First-principles data

r2SCAN run on ScZrCN (R3m) finished: bulk modulus = 213 GPa
r2SCAN run on Ba2Ti2O5 (P4/mmm) finished: density = 5.78 g/cm³, energy above competing phases = 49 meV/atom, cohesive energy = 6.21 eV/atom, states at Fermi level = 0.19 per eV per atom
a fit to the RPA's screening (on r2SCAN's bands) run on PbAl2O4 (Ama2) finished: inverse range of the screening = 1.29 Å⁻¹
r2SCAN+rVV10, for the best-conducting or the mean polarisation run on La7Te8 (Fm-3m), wavelength: 633, thickness: 10 (remark: above a zero of ε1 at 1.45 eV that is too damped to count) finished: energy of the lowest plasmon for the best-conducting or the mean polarisation = 10.10 eV
r2SCAN+rVV10 run on Ag2HgAl2 (I4/mmm) finished: magnetic moment = 0.00 μB/atom
HSE06 run on GaNb3S6 (Cm) finished: magnetic moment = 0.00 μB/atom
r2SCAN run on ZnTiN2 (I-42d), (102)-oriented surface finished: surface energy = 1.91 J/m2
HSE06 run on Ca2Ge3O8 (R-3m) finished: calculated least direct gap = 4.99 eV, calculated band gap with spin-orbit coupling = 4.58 eV, density = 4.67 g/cm³, energy above competing phases = 64 meV/atom